Task: estimate the rev-vdW-DF2 result for ordered GeSe0.75Te0.25 (space group Cmc21).
Answer: calculated E_gap 0.47 eV